- gas-phase reaction ZrCp(OMe)3 → ZrCp(OMe)2 + OMe: a collision-limit estimate on r2SCAN-D4//PBE0-D3(BJ) (remark: not checked against measurements) log10 of the upper limit to the high-pressure-limit rate constant (s⁻¹) at 200 °C -27.1, log10 of the upper limit to the high-pressure-limit rate constant (s⁻¹) at 300 °C -18.9, log10 of the upper limit to the high-pressure-limit rate constant (s⁻¹) at 400 °C -13.2
- one Bi atom on free-standing pristine monolayer 1H-MoTe2, where it lands: r2SCAN+rVV10 net atomic charge of Bi from Bader analysis 0.08 e, site-projected moment of Bi (Hirshfeld scheme) 2.37 μB, total spin magnetic moment 3 μB, closest Bi–Te distance 3.57 Å